Calculated properties

r²SCAN predicts that ScAsTe(101) surface (Pnma, orthorhombic) has a valence band maximum below the vacuum level of 4.4 eV.